Simulation summary

Task: estimate the PBEsol result for Ba4PbAt4 [C2/m].
Answer: enthalpy of formation -1.37 eV/atom

Task: estimate the WC result for HgZn4Te5 [I-4m2] (remark: doubtful: it includes the strain energy of another functional's geometry).
Answer: enthalpy of formation -0.25 eV/atom

Q: What does r²SCAN+SOC give for BiScS3 [No. 11] (remark: doubtful: it includes the strain energy of another functional's geometry)?
A: The enthalpy of formation is -1.24 eV/atom.

Task: estimate the r2SCAN result for Sc8C2N2Se3S [No. 12].
Answer: enthalpy of formation -1.73 eV/atom

Task: estimate the MS-PBEl result for Ru2SrGeAs [No. 107] (remark: doubtful: it includes the strain energy of another functional's geometry).
Answer: enthalpy of formation -0.60 eV/atom

Q: What does r2SCAN give for AgCu3Ti4Zr4 [No. 107]?
A: The enthalpy of formation is -0.04 eV/atom.

Q: What does HSE06 give for K2BaCd2Te4 [C2/m] (remark: doubtful: it includes the strain energy of another functional's geometry)?
A: The enthalpy of formation is -1.12 eV/atom.

Task: estimate the SevenNet-0 (machine-learned potential) result for Zn3Mg5O8 [No. 6].
Answer: enthalpy of formation -2.21 eV/atom

Task: estimate the r²SCAN+SOC result for In5PAs3Sb [Imm2] (remark: doubtful: it includes the strain energy of another functional's geometry).
Answer: enthalpy of formation -0.34 eV/atom

Task: estimate the AM05 result for NiCu3Te4 [No. 215].
Answer: enthalpy of formation 0.14 eV/atom

Task: estimate the rMS-RPBEl result for Al2SSe2 [No. 44] (remark: doubtful: it includes the strain energy of another functional's geometry).
Answer: enthalpy of formation -0.89 eV/atom

Task: estimate the PET-OMat-S (machine-learned potential) result for an isolated sheet of PtTaSe3Te [No. 8] (1 layer) (remark: doubtful: it includes the strain energy of another functional's geometry).
Answer: enthalpy of formation -0.48 eV/atom